{"compound": "Cd2SiAs4", "space_group": "Pnma, orthorhombic", "system": "hydrogen at an interstitial site", "method": "DD-RSH-CAM", "ε(−1/+1) − Ev [eV]": 0.30, "Ec − ε(−1/+1) [eV]": 0.47}
{"compound": "hafnon (hafnium silicate)", "system": "aluminum incorporated on the silicon sublattice", "method": "DD-RSH-CAM", "remark": "further charges may be stable", "ε(0/+1) − Ev [eV]": 1.49, "Ec − ε(0/+1) [eV]": 7.43}
{"compound": "Ca2BiF", "space_group": "P21/c", "system": "C on Bi's site", "method": "HSE", "remark": "further charges may be stable", "ε(−1/0) − Ev [eV]": 0.35, "Ec − ε(−1/0) [eV]": 1.21}
{"compound": "K3OI", "space_group": "Pm-3m", "system": "O vacancy", "method": "r2SCAN+rVV10 with HSE06 band edges", "remark": "further charges may be stable", "ε(+1/+2) − Ev [eV]": 0.69, "Ec − ε(0/+1) [eV]": 0.21}
{"compound": "Ba2OSe", "space_group": "Pmn21, orthorhombic", "system": "interstitial oxygen", "method": "r2SCAN+rVV10 with HSE06 band edges", "remark": "further charges may be stable", "ε(−2/−1) − Ev [eV]": 1.48, "Ec − ε(−2/−1) [eV]": 1.42}
{"compound": "lanthanum copper sulfide LaCuS2", "space_group": "P21/c, monoclinic", "system": "cobalt incorporated on the copper sublattice", "method": "DD-RSH-CAM", "ε(0/+1) − Ev [eV]": 2.05, "Ec − ε(0/+1) [eV]": 0.41}
{"compound": "KNb3O8 (potassium triniobate)", "space_group": "Cmcm, orthorhombic", "system": "hafnium incorporated on the niobium sublattice, site 4c at 0 0.76 0.25", "method": "r2SCAN with HSE06 band edges", "ε(−1/0) − Ev [eV]": 1.25, "Ec − ε(−1/0) [eV]": 2.87}
{"compound": "Ag4CdSi2S7", "space_group": "Cc", "system": "Si vacancy, site 4a at 0.14 0.19 0.72", "method": "HSE", "ε(+1/+2) − Ev [eV]": 0.02}